{"compound": "alpha-cobalt metal", "space_group": "P6_3/mmc", "system": "Al_Co center, sublattice concentration 1/36", "method": "r2SCAN", "remark": "doubtful", "total magnetic moment per cell [Bohr magnetons]": 60.15}
{"compound": "RuIr2Co2", "system": "(0001)-cut slab, around 10 Å in thickness, indices relative to the ordered structure's axes, outermost Ir exchanged for Ag", "method": "PBEsol", "E_vac − EF [eV]": 4.70}
{"compound": "(11-20) hexagonal PtPd5 surface", "space_group": "P-6m2", "system": "thickness t = 4.1 Å", "method": "r2SCAN+SOC", "density of states within about 0.2 eV of the Fermi energy [states/eV per atom]": 2.300}
{"compound": "tetragonal Ir2Ni2Cu2AlGa5", "space_group": "I4mm", "method": "r2SCAN", "crystallographic density Dx [g/cm^3]": 10.71, "mean nearest-neighbour (NN) spacing [Å]": 2.542, "a [Å]": 4.236, "c [Å]": 17.35, "mean Al–neighbor distance (8 nearest neighbors) [Å]": 2.527, "mean Ga–neighbor distance (8 nearest neighbors) [Å]": 2.573}
{"compound": "NbSeTe", "space_group": "R3m", "method": "r2SCAN+SOC", "remark": "doubtful: it includes the strain energy of another functional's geometry", "ΔHf [eV atom⁻¹]": -0.75}
{"compound": "FrRbCu2Te2", "space_group": "Cm", "system": "(010) surface, 4.3 Å film", "method": "r2SCAN+rVV10", "calculated band gap Eg [eV]": 1.76}
{"compound": "LaScRhSi2", "space_group": "I-4m2", "system": "neutral Rh-on-Sc antisite, 25-atom cell", "method": "AM05", "density of states within about 0.4 eV of the Fermi energy [states/eV per atom]": 0.446}
{"compound": "trigonal Pd2In3", "space_group": "P-3m1", "system": "Nb_Pd center, sublattice concentration 1/12", "method": "HSE06", "remark": "doubtful", "substitutional energy [eV]": 2.88}
{"compound": "monoclinic Hf2TiMoSi2", "space_group": "P2_1/m", "method": "HSE06", "calculated band gap Eg [eV]": 0.00}
{"compound": "monoclinic Ag4Hg2SiGeSe4Te4", "space_group": "C2", "method": "PBEsol", "average volume per atom [A^3/atom]": 28.2}
{"compound": "Cr2Ru4BeSn", "space_group": "P4/mmm", "method": "r2SCAN", "density of states within about 0.4 eV of the Fermi energy [states/eV per atom]": 0.671, "spin polarization P close to the Fermi level [%]": 51.86, "maximum site-projected spin moment [Bohr magnetons]": 2.634, "μ_orb of the most magnetic element [Bohr magnetons]": -0.008, "mixing energy relative to CrRu2Sn and CrRu2Be in the Fm-3m structure [meV per atom]": 74.86}
{"compound": "thortveitite-type indium digermanate", "space_group": "C2/m", "system": "Li_Ge center, sublattice concentration 1/6", "experiment": "undoped In2Ge2O7 (C2/m): band gap 4.43 eV", "method": "DD-PBE0", "calculated largest eigenvalue gap in the neighborhood of the Fermi level [eV]": 2.310, "calculated gap between the highest occupied and lowest unoccupied levels [eV]": 2.310, "total magnetic moment per cell [Bohr magnetons]": 3, "maximum site-projected spin moment [Bohr magnetons]": 0.856}